Relaxed structures from a DFT study of an O vacancy near the interface of Hf0.5Zr0.5O2/SiO2 on Si(001)

They can include metastable forms and reference structures, such as a clean host or a free molecule. Learned potentials proposed many of the starting structures, and made any amorphous part.

A periodic cell (H4Hf17O129Si122Zr16, charge +1, net moment 1 μB), relaxed in r2SCAN:
288
Lattice="10.8885 0 0 0 10.8885 0 1.0861 -0.355 38.0228" pbc="T T T"
O 2.852 2.737 0.11
O 8.315 8.114 0.188
Si 4.033 3.86 0.275
Si 9.461 9.267 0.282
Si 1.602 1.728 0.41
Si 2.009 7.046 0.397
Si 4.101 9.384 0.4
Si 7.21 6.965 0.51
Si 7.517 1.804 0.598
Si 9.187 3.584 0.6
Si 0.246 8.153 1.549
Si 2.837 0.056 1.602
Si 8.493 0.026 1.729
Si 5.674 2.797 1.651
Si 3.043 5.465 1.726
Si 5.634 8.203 1.73
Si 0.112 2.772 1.838
Si 8.324 5.39 1.803
Si 4.271 1.391 2.967
Si 9.789 6.807 3.002
Si 1.535 9.547 2.992
Si 7.03 9.582 3.041
Si 1.562 4.168 3.063
Si 4.35 6.819 3.126
Si 9.795 1.313 3.192
Si 6.928 4.119 3.156
Si 5.631 0.045 4.374
Si 8.353 2.724 4.432
Si 2.93 2.754 4.366
Si 0.222 5.505 4.435
Si 2.917 8.208 4.377
Si 8.404 8.184 4.363
Si 0.267 -0.032 4.487
Si 5.653 5.488 4.53
Si 1.609 1.396 5.782
Si 6.98 1.385 5.77
Si 4.249 4.104 5.788
Si 9.733 4.115 5.766
Si 1.57 6.87 5.771
Si 7.059 6.861 5.8
Si 9.735 9.524 5.781
Si 4.284 9.566 5.753
Si 2.953 0.045 7.149
Si 8.364 0.025 7.099
Si 0.215 2.756 7.12
Si 5.635 2.756 7.122
Si 2.912 5.501 7.12
Si 0.205 8.188 7.147
Si 5.662 8.22 7.126
Si 8.395 5.477 7.153
Si 4.312 1.411 8.51
Si 9.712 1.396 8.461
Si 6.991 4.116 8.479
Si 1.559 4.151 8.475
Si 4.29 6.843 8.479
Si 9.742 6.843 8.523
Si 1.565 9.561 8.483
Si 7.027 9.58 8.487
Si 11.052 0.015 9.81
Si 8.339 2.747 9.831
Si 2.954 2.825 9.816
Si 5.646 5.483 9.846
Si 2.946 8.217 9.84
Si 5.695 0.059 9.85
Si 11.097 5.483 9.867
Si 8.364 8.214 9.862
Si 1.554 1.426 11.047
Si 9.667 4.137 11.168
Si 1.579 6.863 11.202
Si 6.982 6.858 11.207
Si 4.354 9.572 11.177
Si 9.698 9.58 11.248
Si 7.019 1.402 11.268
Si 4.311 4.147 11.256
Si 2.974 0.141 12.363
Si 11.04 2.707 12.392
Si 5.675 2.777 12.641
Si 8.335 5.516 12.564
Si 2.959 5.559 12.586
Si 5.672 8.217 12.621
Si 11.102 8.22 12.558
Si 8.319 0.008 12.674
Si 1.498 4.095 13.668
Si 1.672 9.665 13.694
Si 4.269 1.368 13.909
Si 9.765 1.391 13.895
Si 9.719 6.88 13.928
Si 7.007 4.173 14.014
Si 4.246 6.95 14.045
Si 6.986 9.538 14.133
Si 2.599 2.58 15.014
Si 10.926 5.241 15.049
Si 0.549 0.252 15.086
Si 8.721 3.033 15.177
Si 3.275 8.828 15.17
Si 5.081 10.456 15.217
Si 5.849 5.805 15.318
Si 8.214 7.917 15.448
O 1.558 1.446 15.591
O 9.841 4.141 15.681
O 7.049 6.821 15.761
H 0.831 5.873 16.127
O 3.032 3.471 16.317
O 11.131 10.265 16.449
O 8.159 2.277 16.521
H 5.347 -0.013 16.625
O 2.475 8.713 16.635
O 5.165 5.427 16.754
O 8.846 8.195 16.96
Si 1.227 9.403 17.419
Si 2.553 3.507 17.855
Si 7.885 2.782 18.026
O 6.465 3.559 18.022
O 1.055 4.148 18.015
O 9.949 5.998 17.977
O 11.218 8.273 18.14
Si 5.31 4.681 18.164
Si 9.758 7.593 18.16
O 2.503 1.991 18.374
O 9.231 3.564 18.513
O 3.805 4.233 18.621
Si 10.489 4.603 18.603
O 1.815 10.35 18.586
O 7.621 1.543 19.006
Si 1.913 0.872 19.337
O 5.894 5.621 19.36
O 9.087 7.868 19.647
O 11.324 1.395 19.848
O 6.652 10.253 20.092
O 10.75 4.829 20.187
Si 7.519 0.715 20.366
O 2.864 0.718 20.625
O 9.067 0.359 20.775
Si 6.346 5.29 20.876
Si 10.413 1.145 21.142
O 7.829 4.716 21.165
Si 9.303 8.104 21.233
Hf 6.057 8.913 21.373
O 5.285 4.222 21.54
O 6.293 6.765 21.587
O 6.941 1.508 21.656
O 3.355 5.94 21.714
O 10.409 9.139 21.654
Zr 9.767 4.59 21.814
O 4.175 8.467 21.947
O 10.033 2.496 22.044
O 7.935 8.593 22.034
O 9.477 6.716 22.112
O 2.763 3.343 22.181
Si 3.875 4.504 22.249
O 1.586 7.806 22.214
O 11.332 0.469 22.323
Si 3.081 7.365 22.411
Hf 2.742 1.182 22.508
O 5.859 10.204 22.845
O 11.317 4.896 23.208
Zr 0.735 9.337 23.2
Zr 7.637 6.782 23.328
O 2.636 10.129 23.258
O 4.477 1.531 23.468
Hf 6.508 1.196 23.551
O 1.536 2.001 23.878
O 3.86 4.707 23.918
O 8.881 5.015 23.883
O 6.437 5.212 23.914
Hf 10.408 1.676 24.097
O 3.395 7.359 24.076
O 8.354 2.084 24.243
Zr 4.44 9.464 24.235
Hf 1.862 3.962 24.271
O 5.969 7.831 24.258
O 10.637 -0.178 24.792
Zr 10.461 6.127 24.778
O 11.515 7.934 24.783
O 8.738 7.51 24.868
O 6.006 2.764 24.999
Hf 5.026 6.181 24.977
Zr 7.639 3.927 25.13
O 6.109 -0.059 25.235
O 3.492 0.125 25.359
O 10.939 3.169 25.394
O 1.401 5.557 25.543
Zr 4.273 1.934 25.648
O 2.701 3.08 25.984
Hf 2.198 7.353 26.143
O 3.807 8.666 26.159
O 6.689 5.814 26.328
O 9.695 5.863 26.607
O 3.826 5.974 26.552
O 8.617 9.682 26.737
Hf 8.391 7.597 26.893
Hf 10.524 10.396 26.875
O 1.335 9.096 27.043
O 1.544 0.749 27.081
O 9.966 1.423 27.126
O 7.814 3.569 27.079
Zr 3.114 10.324 27.242
Zr 6.542 10.448 27.168
Hf 0.942 2.644 27.261
O 4.777 1.028 27.418
O 6.601 8.411 27.633
O 10.073 7.801 28.05
Zr 6.617 4.964 28.186
O 1.955 6.818 28.154
O 7.295 1.08 28.328
O 4.966 3.704 28.291
O 10.381 3.853 28.285
O 2.265 3.641 28.45
Hf 8.886 2.416 28.497
Zr 3.371 5.354 28.552
O 8.107 6.213 28.706
Hf 10.027 5.778 28.855
O 5.207 6.296 29.041
O 10.581 10.266 28.956
Zr 11.707 8.465 29.149
Zr 5.623 1.991 29.168
O 2.69 9.627 29.228
O 5.42 10.239 29.376
O 0.856 1.815 29.501
O 7.312 3.451 29.538
Hf 5.849 8.175 29.522
O 3.819 1.432 29.95
O 11.097 6.832 30.228
Hf 2.343 2.832 30.349
O 9.207 1.803 30.398
O 2.977 4.949 30.464
O 7.459 8.153 30.519
Zr 10.851 0.41 30.725
Hf 3.783 10.327 30.668
O 9.563 4.617 30.814
O 4.583 8.481 31.078
O 11.592 9.289 31.062
O 5.828 2.504 31.302
Zr 7.921 3.181 31.563
O 1.998 0.787 31.654
O 1.046 3.615 31.754
Si 10.576 4.44 32.052
Si 7.73 8.345 32.1
O 3.463 3.242 32.224
O 7.084 4.923 32.162
O 2.426 7.144 32.322
Hf 11.15 7.779 32.32
O 9.17 7.748 32.394
O 7.489 9.902 32.431
O 9.876 0.143 32.476
Si 4.843 2.514 32.602
Zr 2.53 5.102 32.585
O 11.237 5.731 32.748
O 7.717 1.642 32.776
O 3.186 9.755 32.768
O 4.314 0.982 32.891
O 6.507 7.55 32.908
Si 8.386 0.209 33.087
Si 2.762 0.403 33.065
O 9.732 3.533 33.145
O 4.741 5.885 33.076
Hf 4.064 7.883 33.095
Si 6.391 5.893 33.222
O 5.456 3.236 33.925
O 11.215 8.684 34.061
O 1.951 0.741 34.378
O 2.436 5.177 34.537
O 7.202 5.767 34.623
O 8.22 0.01 34.697
Si 9.976 3.388 34.82
O 3.395 7.588 34.93
O 11.507 2.832 35.123
O 8.776 2.464 35.339
O 9.262 7.429 35.345
O 3.487 2.509 35.38
O 9.65 4.87 35.357
Si 1.961 1.918 35.515
Si 5.111 2.77 35.473
Si 10.751 8.112 35.495
O 6.182 1.539 35.649
Si 8.502 6.016 35.585
Si 2.43 6.426 35.575
Si 7.793 1.21 35.695
O 11.81 6.942 35.854
O 5.433 3.813 36.68
O 10.813 9.22 36.7
O 1.874 1.242 36.979
O 2.873 5.864 37.025
O 7.887 5.958 37.081
O 8.157 0.772 37.187
H 5.826 9.592 37.202
H 10.742 3.638 37.282
O 4.1 7.893 37.949

A periodic cell (H4Hf17O129Si122Zr16, charge +1, net moment 1 μB), relaxed in r2SCAN:
288
Lattice="10.8885 0 0 0 10.8885 0 1.0861 -0.355 38.0228" pbc="T T T"
O 2.861 2.728 0.108
O 8.329 8.11 0.181
Si 4.041 3.852 0.282
Si 9.473 9.264 0.275
Si 1.61 1.719 0.4
Si 2.024 7.045 0.393
Si 4.118 9.383 0.406
Si 7.224 6.96 0.501
Si 7.525 1.795 0.579
Si 9.195 3.574 0.592
Si 0.257 8.146 1.545
Si 2.845 0.05 1.603
Si 5.684 2.783 1.647
Si 8.498 0.018 1.721
Si 3.048 5.458 1.727
Si 5.648 8.191 1.73
Si 0.119 2.761 1.831
Si 8.333 5.381 1.797
Si 4.281 1.381 2.969
Si 9.799 6.796 2.999
Si 1.545 9.537 2.993
Si 7.042 9.572 3.041
Si 1.569 4.155 3.062
Si 4.36 6.808 3.126
Si 9.802 1.302 3.187
Si 6.939 4.107 3.151
Si 5.639 0.032 4.376
Si 2.938 2.742 4.369
Si 8.362 2.712 4.432
Si 0.228 5.492 4.436
Si 2.926 8.196 4.379
Si 8.414 8.171 4.364
Si 5.662 5.472 4.53
Si 0.272 10.844 4.487
Si 1.616 1.381 5.784
Si 6.99 1.373 5.772
Si 4.26 4.09 5.792
Si 9.741 4.101 5.769
Si 7.068 6.846 5.801
Si 1.579 6.855 5.774
Si 9.744 9.509 5.786
Si 4.293 9.553 5.757
Si 8.371 0.011 7.103
Si 0.222 2.74 7.124
Si 5.644 2.74 7.129
Si 2.921 5.484 7.125
Si 5.67 8.203 7.13
Si 2.96 0.029 7.154
Si 8.402 5.462 7.159
Si 0.214 8.172 7.154
Si 4.32 1.393 8.518
Si 9.721 1.378 8.467
Si 1.568 4.132 8.48
Si 7.001 4.098 8.489
Si 4.298 6.825 8.485
Si 9.75 6.826 8.53
Si 1.574 9.544 8.493
Si 7.034 9.565 8.492
Si 11.061 -0.002 9.822
Si 8.35 2.725 9.842
Si 2.959 2.804 9.826
Si 5.699 0.038 9.862
Si 5.652 5.464 9.854
Si 11.108 5.463 9.874
Si 2.954 8.197 9.851
Si 8.372 8.201 9.867
Si 1.563 1.405 11.064
Si 9.685 4.111 11.179
Si 1.588 6.841 11.215
Si 6.987 6.846 11.21
Si 4.357 9.552 11.195
Si 7.028 1.378 11.277
Si 4.316 4.127 11.264
Si 9.707 9.562 11.26
Si 2.974 0.115 12.39
Si 11.056 2.684 12.419
Si 5.677 2.751 12.643
Si 2.967 5.536 12.605
Si 8.347 5.501 12.553
Si 5.676 8.195 12.636
Si 11.11 8.2 12.571
Si 8.328 -0.013 12.691
Si 1.517 4.069 13.702
Si 1.671 9.639 13.729
Si 4.278 1.343 13.928
Si 9.776 1.365 13.919
Si 9.726 6.854 13.93
Si 7.015 4.162 13.989
Si 4.25 6.929 14.066
Si 6.993 9.512 14.149
Si 0.552 0.221 15.134
Si 2.612 2.545 15.052
Si 10.932 5.222 15.065
Si 8.719 3.03 15.159
Si 3.276 8.803 15.209
Si 5.088 10.431 15.238
Si 5.86 5.77 15.317
Si 8.22 7.881 15.455
O 1.567 1.413 15.62
O 9.839 4.126 15.688
O 7.052 6.789 15.776
H 0.826 5.856 16.151
O 3.046 3.391 16.381
O 8.104 2.294 16.486
O 11.153 10.257 16.518
H 5.359 -0.033 16.643
O 5.184 5.343 16.742
O 2.48 8.693 16.68
O 8.868 8.149 16.96
Si 1.241 9.38 17.485
Si 2.557 3.452 17.914
Si 7.864 2.728 18.014
O 1.045 4.071 18.038
O 9.958 5.95 18.001
O 6.447 3.505 18.11
Si 5.307 4.651 18.18
Si 9.757 7.548 18.177
O 11.211 8.25 18.189
O 2.546 1.956 18.503
O 9.22 3.492 18.516
Si 10.476 4.539 18.617
O 3.797 4.23 18.65
O 1.855 10.306 18.665
O 7.604 1.404 18.885
O 5.898 5.633 19.339
Si 1.944 0.819 19.444
O 9.031 7.815 19.643
O 11.343 1.325 19.914
O 6.612 10.147 20.088
O 10.734 4.769 20.201
Si 7.5 0.617 20.267
O 9.043 0.29 20.695
O 2.867 0.662 20.764
Si 6.362 5.277 20.849
O 7.828 4.659 21.122
Si 10.357 1.087 21.151
Si 9.262 8.059 21.227
Hf 6.047 8.863 21.435
O 6.913 1.439 21.531
O 5.282 4.213 21.487
O 6.334 6.755 21.564
O 10.42 9.052 21.59
O 3.331 5.894 21.695
Zr 9.743 4.551 21.823
O 9.979 2.456 22.02
O 4.158 8.407 22.028
O 9.414 6.672 22.106
O 7.931 8.608 22.078
O 2.791 3.279 22.158
Si 3.88 4.462 22.216
O 1.571 7.76 22.226
O 11.138 0.383 22.397
Si 3.048 7.287 22.44
Hf 2.932 1.172 22.638
O 5.763 10.186 22.946
O 11.313 4.841 23.209
Zr 0.68 9.292 23.185
O 2.582 10.09 23.293
Hf 6.598 1.151 23.448
Zr 7.625 6.757 23.386
O 4.678 1.805 23.53
O 1.538 1.931 23.8
O 6.437 5.144 23.792
O 3.843 4.666 23.878
O 8.864 4.999 23.932
Hf 10.414 1.619 24.07
O 3.362 7.28 24.116
O 8.349 2.057 24.182
Zr 4.336 9.301 24.215
Hf 1.874 3.902 24.258
O 5.919 7.75 24.258
O 10.593 -0.221 24.81
Zr 10.472 6.083 24.793
O 11.53 7.884 24.766
O 8.799 7.539 24.852
Zr 7.535 3.825 25.037
Hf 5.058 5.986 25.032
O 3.703 0.182 25.265
O 6.364 0.356 25.379
O 11 3.125 25.368
O 1.434 5.506 25.542
Zr 4.561 2.121 25.69
O 2.773 2.961 25.923
O 5.595 3.919 25.953
Hf 2.19 7.335 26.138
O 3.771 8.741 26.185
O 6.846 6.083 26.268
O 9.791 5.931 26.649
O 3.815 6.026 26.584
O 8.582 9.734 26.727
O 1.48 0.753 26.941
Hf 8.347 7.553 26.854
Hf 10.507 10.408 26.876
O 7.944 3.57 26.987
O 1.298 9.117 26.991
O 9.968 1.444 27.132
Zr 3.041 10.456 27.098
Hf 0.963 2.681 27.237
Zr 6.72 10.511 27.195
O 4.757 1.007 27.443
O 6.557 8.503 27.577
Zr 6.554 4.864 27.942
O 1.926 6.851 28.15
O 9.992 7.864 28.1
O 10.43 3.898 28.28
O 7.335 1.098 28.364
O 2.303 3.671 28.4
Hf 8.942 2.485 28.496
O 4.919 3.682 28.523
Zr 3.366 5.406 28.58
O 8.033 6.144 28.612
Hf 9.973 5.821 28.855
O 5.235 6.28 28.94
O 10.59 10.306 28.956
Zr 11.692 8.486 29.117
O 2.687 9.692 29.092
Zr 5.639 1.993 29.257
O 5.433 10.212 29.335
O 0.927 1.82 29.433
O 7.333 3.466 29.486
Hf 5.869 8.13 29.475
O 3.84 1.425 29.998
O 11.073 6.874 30.222
Hf 2.377 2.866 30.317
O 9.279 1.858 30.392
O 2.922 5.009 30.462
O 7.479 8.14 30.483
Hf 3.765 10.285 30.576
Zr 10.897 0.444 30.715
O 9.571 4.647 30.801
O 4.548 8.427 30.986
O 11.677 9.314 31.035
O 5.86 2.525 31.327
Zr 7.944 3.224 31.533
O 2.009 0.823 31.649
O 1.057 3.616 31.721
Si 10.597 4.454 32.029
Si 7.742 8.37 32.061
O 3.499 3.295 32.186
O 7.106 4.948 32.156
O 2.433 7.17 32.325
Hf 11.168 7.807 32.291
O 9.889 0.124 32.434
O 9.186 7.797 32.375
O 7.487 9.933 32.373
Si 4.86 2.559 32.62
Zr 2.535 5.127 32.582
O 7.765 1.672 32.738
O 11.256 5.749 32.721
O 3.256 9.792 32.708
O 4.333 1.048 32.947
O 6.517 7.58 32.876
Si 8.399 0.224 33.045
Si 2.802 0.432 33.04
O 9.756 3.553 33.127
O 4.758 5.912 33.055
Hf 4.084 7.906 33.068
Si 6.407 5.923 33.207
O 5.468 3.293 33.936
O 11.236 8.696 34.045
O 1.981 0.734 34.361
O 2.454 5.195 34.532
O 7.218 5.806 34.608
O 8.221 0.023 34.655
Si 9.996 3.396 34.8
O 3.424 7.606 34.906
O 11.526 2.831 35.103
O 8.798 2.468 35.315
O 9.665 4.877 35.342
O 9.289 7.438 35.333
O 3.499 2.523 35.377
Si 1.979 1.912 35.499
Si 5.123 2.789 35.473
Si 10.774 8.127 35.481
O 6.199 1.558 35.626
Si 8.522 6.029 35.572
Si 2.458 6.447 35.564
Si 7.807 1.219 35.666
O 11.84 6.966 35.845
O 5.445 3.817 36.692
O 10.825 9.228 36.695
O 1.889 1.237 36.964
O 2.901 5.878 37.011
O 7.906 5.962 37.067
O 8.173 0.773 37.158
H 5.847 9.594 37.211
H 10.751 3.629 37.273
O 4.116 7.894 37.952

A periodic cell (H4Hf17O129Si122Zr16), relaxed in r2SCAN:
288
Lattice="10.8885 0 0 0 10.8885 0 1.0861 -0.355 38.0228" pbc="T T T"
O 2.863 2.738 0.145
O 8.326 8.124 0.211
Si 4.044 3.862 0.29
Si 9.477 9.273 0.273
Si 1.608 1.73 0.412
Si 2.024 7.049 0.387
Si 4.117 9.393 0.416
Si 7.222 6.97 0.509
Si 7.526 1.806 0.587
Si 9.197 3.586 0.605
Si 0.258 8.152 1.546
Si 2.844 0.059 1.615
Si 8.503 0.028 1.725
Si 5.686 2.793 1.659
Si 3.047 5.469 1.732
Si 5.647 8.201 1.741
Si 0.118 2.769 1.847
Si 8.331 5.39 1.808
Si 4.282 1.39 2.978
Si 9.8 6.806 3.005
Si 1.543 9.542 2.999
Si 7.044 9.583 3.047
Si 1.571 4.166 3.071
Si 4.356 6.817 3.134
Si 9.799 1.309 3.198
Si 6.938 4.116 3.164
Si 5.64 0.04 4.384
Si 8.36 2.72 4.443
Si 2.938 2.751 4.377
Si 0.228 5.501 4.444
Si 2.923 8.204 4.388
Si 8.414 8.18 4.37
Si 0.27 -0.038 4.495
Si 5.658 5.482 4.539
Si 1.615 1.389 5.791
Si 6.988 1.38 5.782
Si 4.258 4.098 5.802
Si 9.74 4.109 5.777
Si 1.576 6.862 5.784
Si 7.067 6.855 5.809
Si 9.742 9.516 5.795
Si 4.293 9.561 5.765
Si 8.368 0.016 7.113
Si 0.22 2.747 7.132
Si 5.643 2.748 7.138
Si 2.917 5.49 7.135
Si 5.668 8.21 7.138
Si 2.959 0.036 7.163
Si 8.4 5.469 7.166
Si 0.211 8.178 7.164
Si 4.317 1.402 8.527
Si 9.72 1.383 8.475
Si 1.564 4.138 8.492
Si 7.002 4.105 8.498
Si 4.296 6.832 8.492
Si 9.747 6.831 8.54
Si 1.572 9.55 8.501
Si 7.029 9.572 8.503
Si 11.059 0.005 9.831
Si 2.955 2.809 9.838
Si 5.694 0.047 9.872
Si 8.35 2.729 9.851
Si 5.648 5.47 9.861
Si 11.101 5.467 9.886
Si 2.951 8.202 9.858
Si 8.369 8.207 9.876
Si 1.562 1.408 11.077
Si 9.684 4.109 11.194
Si 1.585 6.845 11.223
Si 6.982 6.851 11.216
Si 4.348 9.561 11.202
Si 7.025 1.385 11.286
Si 4.312 4.135 11.274
Si 9.706 9.566 11.268
Si 2.962 0.112 12.409
Si 11.062 2.686 12.438
Si 2.964 5.544 12.615
Si 8.334 5.498 12.558
Si 5.67 8.207 12.637
Si 11.109 8.204 12.579
Si 8.328 -0.009 12.697
Si 5.671 2.757 12.653
Si 1.528 4.071 13.724
Si 1.657 9.64 13.758
Si 4.276 1.344 13.935
Si 9.775 1.364 13.93
Si 9.722 6.846 13.921
Si 6.996 4.174 14.005
Si 4.239 6.955 14.067
Si 6.993 9.514 14.151
Si 2.619 2.54 15.077
Si 10.931 5.225 15.069
Si 0.54 0.218 15.171
Si 8.709 3.033 15.153
Si 3.272 8.823 15.241
Si 5.095 10.438 15.247
Si 5.833 5.795 15.326
Si 8.223 7.874 15.442
O 1.561 1.414 15.619
O 9.833 4.127 15.673
O 7.047 6.793 15.774
H 0.826 5.864 16.15
O 3.059 3.335 16.426
O 8.095 2.284 16.464
H 5.374 -0.018 16.646
O 11.17 10.284 16.572
O 5.101 5.426 16.737
O 2.497 8.736 16.718
O 8.906 8.143 16.919
Si 1.255 9.404 17.55
Si 7.817 2.755 17.981
Si 2.549 3.417 17.959
O 6.443 3.604 17.991
O 1.026 4.023 18.028
O 9.977 5.933 17.961
Si 5.27 4.703 18.165
Si 9.768 7.53 18.157
O 11.219 8.244 18.193
O 9.194 3.478 18.491
O 2.564 1.945 18.602
Si 10.461 4.519 18.61
O 3.779 4.244 18.654
O 1.867 10.311 18.743
O 7.43 1.453 18.829
O 5.86 5.665 19.329
Si 1.983 0.808 19.574
O 8.986 7.784 19.581
O 11.393 1.315 20.043
O 6.554 10.137 20.015
Si 7.446 0.606 20.184
O 10.713 4.763 20.183
O 9.023 0.312 20.464
Si 6.338 5.3 20.838
O 2.913 0.645 20.884
Si 10.256 1.082 21.146
O 7.804 4.674 21.058
Si 9.254 8.066 21.159
Hf 6.016 8.873 21.404
O 10.466 9.016 21.432
O 6.939 1.389 21.497
O 5.273 4.225 21.475
O 6.319 6.781 21.541
O 3.303 5.866 21.649
Zr 9.7 4.559 21.807
O 9.875 2.468 21.98
O 4.123 8.396 21.982
O 7.934 8.653 22.004
O 9.385 6.693 22.059
O 2.799 3.239 22.185
Si 3.864 4.447 22.209
O 1.532 7.716 22.228
Si 3.019 7.259 22.407
O 10.777 0.304 22.467
Hf 3.014 1.119 22.791
O 5.783 10.175 22.928
O 11.277 4.841 23.164
Zr 11.495 9.268 23.151
O 2.442 10.071 23.231
Hf 6.566 1.108 23.412
Zr 7.615 6.82 23.37
O 4.808 1.95 23.533
O 1.434 1.883 23.692
O 6.463 5.191 23.775
O 3.811 4.67 23.859
O 8.86 5.059 23.901
Hf 10.313 1.611 24.08
O 3.359 7.207 24.062
O 8.215 2.208 24.181
Hf 1.821 3.87 24.197
O 5.911 7.75 24.248
Zr 4.274 9.253 24.204
Zr 10.463 6.095 24.771
O 8.776 7.562 24.846
O 11.496 7.885 24.757
O 10.557 -0.197 24.855
Hf 5.028 5.981 24.979
O 3.644 0.253 25.087
Zr 7.604 3.974 25.138
O 10.954 3.119 25.331
O 6.383 0.574 25.388
O 1.409 5.486 25.49
Zr 4.453 2.085 25.737
O 5.662 3.731 25.689
O 2.68 2.985 25.886
Hf 2.133 7.3 26.135
O 3.656 8.674 26.064
O 6.833 6.002 26.287
O 9.753 5.911 26.618
O 3.82 5.991 26.568
O 8.57 9.717 26.715
Hf 8.35 7.609 26.867
Hf 10.482 10.406 26.893
O 1.487 0.752 26.988
O 1.263 9.091 27
Zr 3.102 10.399 27.024
O 9.957 1.457 27.14
O 7.946 3.633 27.069
Hf 0.954 2.658 27.216
Zr 6.569 10.545 27.164
O 4.771 1.023 27.46
O 6.58 8.483 27.619
Zr 6.598 4.944 28.073
O 1.888 6.788 28.136
O 10.02 7.853 28.072
O 10.438 3.893 28.292
O 7.334 1.109 28.386
O 2.324 3.626 28.399
Hf 8.922 2.467 28.519
O 4.957 3.733 28.461
Zr 3.385 5.374 28.559
O 8.081 6.183 28.681
Hf 10.018 5.822 28.836
O 5.221 6.325 28.979
O 2.739 9.657 29.045
O 10.578 10.292 28.991
Zr 0.833 8.499 29.099
Zr 5.641 1.972 29.222
O 0.899 1.822 29.48
O 7.332 3.485 29.531
Hf 5.859 8.197 29.49
O 5.457 10.277 29.454
O 3.83 1.44 30.007
O 11.077 6.899 30.229
Hf 2.368 2.86 30.323
O 9.265 1.859 30.427
O 2.912 5.003 30.454
O 7.461 8.154 30.512
Hf 3.729 10.299 30.574
Zr 10.89 0.443 30.725
O 9.577 4.649 30.818
O 4.521 8.444 31.016
O 11.744 9.327 31.034
O 5.863 2.532 31.341
Zr 7.939 3.22 31.544
O 2.014 0.834 31.676
O 1.064 3.628 31.753
Si 10.598 4.464 32.043
Si 7.74 8.384 32.081
O 3.501 3.309 32.199
O 7.118 4.959 32.179
O 2.431 7.178 32.333
Hf 11.176 7.819 32.268
O 9.193 7.824 32.387
O 7.479 9.941 32.413
O 9.891 0.113 32.459
Si 4.863 2.572 32.623
Zr 2.535 5.136 32.567
O 11.254 5.766 32.729
O 7.772 1.683 32.786
O 3.26 9.808 32.751
O 6.523 7.59 32.906
O 4.332 1.074 32.998
Si 8.402 0.23 33.066
Si 2.809 0.446 33.063
O 4.76 5.922 33.063
Hf 4.085 7.921 33.059
O 9.766 3.566 33.156
Si 6.407 5.933 33.218
O 5.466 3.311 33.949
O 11.25 8.688 34.048
O 1.98 0.752 34.384
O 2.45 5.197 34.532
O 7.214 5.812 34.63
O 8.236 0.03 34.684
Si 10.001 3.41 34.816
O 3.425 7.613 34.917
O 11.527 2.849 35.143
O 3.502 2.538 35.417
O 8.809 2.482 35.354
O 9.666 4.887 35.374
O 9.291 7.446 35.355
Si 1.981 1.929 35.513
Si 5.126 2.803 35.476
Si 10.784 8.125 35.476
O 6.205 1.575 35.646
Si 8.52 6.038 35.58
Si 2.462 6.451 35.554
Si 7.813 1.232 35.675
O 11.845 6.969 35.871
O 5.448 3.824 36.709
O 10.826 9.229 36.699
O 1.889 1.25 36.985
O 2.909 5.883 37.011
O 7.904 5.975 37.082
O 8.164 0.784 37.177
H 5.849 9.608 37.226
H 10.766 3.651 37.297
O 4.117 7.905 37.969
